Simulation summary

When an O monovacancy (V_{O}) in ZrHfO4 (Pc, #7) (at an O site coordinated by 2 Hf and 2 Zr (mean distance 2.19 Å), magnetic moment 1 μB in charge state -1 and 0 μB in charge state -2) is calculated with DD-r2SCAN (remark: such values missed their lab check), the relaxation energy (charge -1, from the geometry of charge -2) is 0.78 eV, the Huang Rhys factor (charge -1, from the geometry of charge -2) is 19, the effective phonon energy (charge -1, along the -1/-2 configuration coordinate) is 32 meV, the relaxation energy (charge -2, from the geometry of charge -1) is 0.71 eV, the Huang Rhys factor (charge -2, from the geometry of charge -1) is 17 and the effective phonon energy (charge -2, along the -1/-2 configuration coordinate) is 32 meV.